Simulation summary

According to PBEsol, of the electrons alone, at long wavelengths, uranyl metaborate (space group C2/c) has an index of refraction of 1.813 and a birefringence magnitude of 0.236.
At the r2SCAN, of the electrons alone, at long wavelengths level, AsNbO₅ (space group P4/n) shows an index of refraction of 2.017 and a birefringence magnitude of 0.056.
At the r²SCAN level, the silver telluride AgTe₃ (space group Im-3m) shows a plasma energy (minimum over polarisation directions) of 6.69 eV, a solar absorption efficiency of a flat surface of 18 % and a visible light transmission (VLT) at 200 nm film thickness of 0.0 %.
According to r2SCAN+rVV10, C₂N₂S₃Zr (space group P1) has a magnetic moment per atom of 0.00 μB/atom.
At the GGA-PBEsol level, the calcium gold zinc phosphide CaAuZnP₂ (space group P3m1) shows a ρ of 6.34 g/cm³ and a density of states at the Fermi energy of 0.32 per eV per atom.
According to r²SCAN, Mg2RhSb (space group F-43m) has a volume per atom of 17.9 Å^3/atom.
According to r2SCAN+rVV10 with independent particles and G0W0's gap, where absorption reaches 1 per μm, Cl₄FInZr (space group C2/m) (remark: by direct transitions alone, 0.40 eV above the indirect gap) has a photon energy at which the absorption coefficient reaches 1 μm⁻¹ of 4.85 eV.
According to evGW0, the calcium beryllium nitride Ca₂BeN₂ (space group I4/mmm) has a computed bandgap energy of 2.41 eV.
At the phonons alone in r2SCAN, at 300 K level, the tantalum beryllium boride TaBeB (space group P6₃/mmc) shows an electron λ_mfp (300 K, r2SCAN) of 43.0 nm.
According to HSE, the copper magnesium aluminum selenide CuMgAlSe₃ (space group Cm) has a computed smallest valence-to-conduction band separation at the same k-point of 1.91 eV, a ρ of 4.16 g/cm³ and a decomposition energy ΔEd (compound minus competing phases) of 26 meV per atom.
At the r²SCAN level, the Yb-Ga compound YbGa₃ (space group Pm-3m) shows a room-temperature resistivity of 13.3 μΩ cm.
At the r²SCAN level, the calcium iridium germanide CaIr₂Ge₂ (space group I4/mmm) shows an electrical resistivity of a square nanowire 8 nm wide at 300 K (r2SCAN) of 25.2 μΩ cm.
At the r²SCAN level, the cesium sodium tantalum oxide Cs₃Na₂TaO₅ (space group C2/c) shows an enthalpy of formation of -2.10 eV per atom.
According to r²SCAN, α-manganous sulfide has an enthalpy of formation of -1.08 eV per atom. As measured, MnS (Fm-3m) has a formation enthalpy of -51.2 kcal/mol, or -1.11 eV/atom (α, 298 K).
According to r2SCAN+rVV10, Br₂HgI₃La (space group Pm) has an average electron effective mass of 0.62 m_0.
According to HSE, Y(NH2)3 (space group R3c) has a computed bandgap energy of 4.03 eV.